Task: estimate the HSE06 ΔSCF on r2SCAN+rVV10 geometries result for a surface Ge atom (bonded to 3 Ge, and to Sn of the adsorbate; 0.8 Å below the adsorbate-free surface's top heavy atom) beside the adsorbed product of the step Sn(NMe2)4 → Sn(NMe2)3* + NMe2* on bare Ge(100), with buckled dimers (p(2×2)) (coverage 0.78 per nm²) (remark: its lab check passed, but had no case like this; a 3p hole stands in for the 3d one; the product may have lower forms).
Answer: Ge 3d5/2 binding energy (referenced to the vacuum level of the adsorbate-free surface, calibrated to one measured line) 34.34 eV and Ge 3d5/2 binding energy shift relative to the substrate peak 0.51 eV